Simulation summary

α-cristobalite SiO2(101) slab with 4.9 single Si–OH groups per square nanometer of surface, reaction O-Sn(NMe2)3* + N2H4 → O-Sn(NMe2)2(NHNH2)* + HNMe2 (co-reactant's ligand exchange; following O-H* + Sn(NMe2)4 → O-Sn(NMe2)3* + HNMe2; the grafted Sn is bonded to one O of the surface), periodic cell with a 1.63 nm² cross section; HSE06-D3(BJ)//r²SCAN+rVV10 with a ωB97M-V cluster correction (remark: r2SCAN+rVV10 missed its lab check on barriers; a barrierless path may exist); E_act (adsorbed reactants → TS): 0.16 eV; E(TS) − E(separated reactants): -0.62 eV; E_a,rev (from adsorbed products): 0.05 eV; overall E_a (max. rise from any state to a later state, incl. desorption): 0.71 eV
a free-standing (0001) film of 7 cation layers cut from wurtzite (P63mc) AlN, 2×2 cell, with 3 × (OH⁻ added on the positive face and H⁺ added on the negative face), doped with 1 In for Al per 33 Å² cell, dopants in the middle layers; r²SCAN on r²SCAN+rVV10 geometries (remark: not checked against measurements); solution energy (taking up wurtzite InN and giving off wurtzite AlN): 0.809 eV per In
Si–Ge bond cleavage in SiH2(GeH3)-GeH3 (a cluster model of SiGe) by OH⁻ in aqueous solution, 6 added explicit waters, c(etchant) = 1 mol/L, along the associative path; ωB97M-V/C-PCM//B3LYP-D4 (remark: this method missed its lab check; ωB97M-V's barriers for Ge and SiGe are far above those from measured etch rates); Gibbs free energy barrier at 25 °C (largest rise from the reactants or any preceding minimum): 49.4 kJ mol⁻¹; per-bond log10 TST rate (rate in s⁻¹) for 1 M etchant at T = 25 °C: 4.1
wurtzite AlN(0001) capacitor with short-circuited Al(111) electrodes, 8 cation planes thick, fcc Al strained to fit the film, abrupt single-domain model, polarized from bottom to top, with one N vacancy in the layer of cation plane 7 from the bottom, one per 58 Å², neutral cell, planes counted from the interface that the polarization points away from; r²SCAN+rVV10 (remark: not checked against measurements; an electrode reconstructed); out-of-plane polar shift between the cation and anion sublattices at cation layer 1: 0.57 angstrom; out-of-plane polar shift between the cation and anion sublattices at cation layer 2: 0.57 angstrom; out-of-plane polar shift between the cation and anion sublattices at cation layer 3: 0.58 angstrom; out-of-plane polar shift between the cation and anion sublattices at cation layer 4: 0.58 angstrom; out-of-plane polar shift between the cation and anion sublattices at cation layer 5: 0.57 angstrom; out-of-plane polar shift between the cation and anion sublattices at cation layer 6: 0.58 angstrom
perovskite SrZrO3 with 1 Zn for Zr and 2 Ta for Zr in 8 formula units, lowest arrangement found, stress-free, space group P-1, pseudocubic axes a ≤ b ≤ c, single domain at 0 K and fixed strain; r²SCAN+rVV10 with PBEsol's Born charges and ε∞ (remark: this method missed its lab check); directionally averaged static relative permittivity ε_r: 38.8; zero-frequency relative permittivity along a: 36.7; zero-frequency dielectric constant for E ∥ b: 39.8; total (ionic + electronic) dielectric constant in the c direction: 39.8
polar orthorhombic (Pca21) HfO2 with Nd on 6.25% of the cation sites and compensating vacancies on 1.56% of the O sites, (001) film, in-plane biaxial strain 0%, a single quasi-random Hf30Nd2O63 configuration, best (lowest) unconstrained path found for reversing P in 32 f.u.; HSE06 on r²SCAN+rVV10 geometries (remark: not checked against measurements); energy barrier for polarization reversal: 32.8 meV per formula unit
aqueous-phase hydrolysis of the Si-O linkage by H3O⁺ in the Si(CH3)F2-OSiH3 cluster representing a low-κ organosilicate dielectric, 3 added explicit waters, c(etchant) = 1 mol/L, along the associative path; ωB97M-V/SMD//B3LYP-D4 (remark: this method missed its lab check; probably too high, as the hydronium must stay beside the bond); Gibbs free energy barrier at 25 °C (largest rise from the reactants or any preceding minimum): 97.3 kJ mol⁻¹; per-bond log10 TST rate (rate in s⁻¹) for 1 M etchant at T = 25 °C: -4.3; common logarithm of the per-bond second-order rate constant k_2 in L mol⁻¹ s⁻¹ (Eyring theory, 25 °C, infinite dilution): -4.3
S-site Sb in free-standing 1T-ZrS2 single layer; HSE06 (remark: such sites, shapes and spins missed their lab check); spin magnetic moment per supercell, charge state +2: 1 Bohr magnetons; minimum Sb–S distance for defect charge +2: 2.51 angstrom; net Bader charge of Sb in the +2 charge state: 0.21 e; spin magnetic moment per supercell, charge state +1: 0.0 Bohr magnetons; minimum Sb–S distance for defect charge +1: 2.57 angstrom; net Bader charge of Sb in the +1 charge state: -0.13 e
reaction AlCpI2* → AlI2* + (Cp)* on Al-terminated Ni2Al3(10-11); RPBE//rev-vdW-DF2; saddle-point energy with respect to the gaseous reactant: -0.66 eV
hydroxylated m-HfO2(001) at a bridging OH coverage of 7.6 nm⁻², Cl atom (in Cl5Si2; bonded to Si; Cl-Si 2.23 Å) of the adsorbed product of the step O-H* + Si2Cl6 → O-Si(SiCl3)Cl2* + HCl (SiCl3 = trichlorosilyl), θ = 0.95 nm⁻²; r²SCAN on r²SCAN+rVV10 geometries (remark: the product may have lower forms); net Bader charge of the chlorine atom in the ground state: -0.76 e; final-state partial charge on Cl from Bader analysis, including the charge of the core hole: -0.01 e; gain in QTAIM electron population of the adsorbate due to the core hole (exaggerates the charge transfer): 0.16
aqueous oxidation of the Si-Sb bond of SiH2(OH)-SbH2 (a cluster model of antimony-doped silicon) by H2O2 with HF, 3 further explicit waters, etchant at 1 mol/L, its parts already together, a second alternative to the lowest path found, multistep oxidation; r²SCAN-D4/SMD//B3LYP-D4 (remark: this method missed its lab check); Gibbs free energy barrier at 25 °C (largest rise from the reactants or any preceding minimum): 60.5 kJ mol⁻¹
stibnite diantimony trisulfide, point defect W_Sb, substitutional on Wyckoff letter c (multiplicity 4), sulfur coordination number 5, mean neighbour distance 2.70 Å; G₀W₀@r²SCAN + r²SCAN+rVV10 relaxation energies (remark: spin-orbit coupling matters here, and is left out; less sure for a partly filled d or f shell; not converged with the cell's size; not checked against measurements); (2+/3+) triple donor level above the valence band: 0.84 eV
wurtzite Al0.67Sc0.33N with Ca on 4.17% of the cation sites and Ti on 4.17% of the cation sites, stress-free, one quasi-random Al28Sc16Ti2Ca2N48 cell, uniform polarization reversal through the layered hexagonal structure; r2SCAN (remark: not checked against measurements; probably an upper bound); energy barrier for polarization reversal: 75.7 meV per formula unit
monoclinic zirconium(IV) oxide (P21/c), nearest-neighbor C_O–Sc_Zr pair, q = +1, S = 1, 3-coordinate O site, mean O–Zr distance 2.09 Å, near-C1 symmetry; r²SCAN on HSE06 geometries; N↑ − N↓ summed over all C atoms: 1.18 electrons; N↑ − N↓ summed over all O atoms: 0.51 electrons; N↑ − N↓ summed over all Sc atoms: 0.08 electrons; N↑ − N↓ summed over all Zr atoms: 0.23 electrons
the first intermediate in the aqueous cleavage of the In-As bond of In(OH)2(H2O)-AsH2 (a cluster model of InAs) by HF2⁻, 3 further explicit waters, etchant at 1 mol/L, a path on which the metal first binds the new group; at this point: with the bond whole and a new group other than water on the metal; ωB97M-V/SMD//B3LYP-D4; q_IAO(leaving As): -0.17 e; Wiberg bond order (WBO) of the new indium–fluorine bond: 0.34
AB-type thermal ALD process for TiSi2 on Si/Ti-terminated C54-TiSi2(131) (axes a < b < c) (A = Ti(N(CH3)2)4, B = SiH2Cl2), doses: 10 Pa for 2 s then 100 Pa for 10 s, with 5 s purges; a mean-field microkinetic model on r²SCAN+rVV10//rev-vdW-DF2 (worse than guessing on published processes) (remark: this model missed its lab check; the model has no sink for the precursor's carbon, so any that stays limits growth; saturation is unsure, as dense layers rebuild the surface; no growth of TiSi2, with solid C favoured; that may be false, as this functional puts deposition too far uphill); net growth per cycle (GPC) of Si at 200 °C: 0.00 atoms/nm²; net growth per cycle (GPC) of Ti at 200 °C: 0.00 atoms/nm²; net growth per cycle (GPC) of Si at 400 °C: 0.0068 atoms/nm²; net growth per cycle (GPC) of Ti at 400 °C: 0.00 atoms/nm²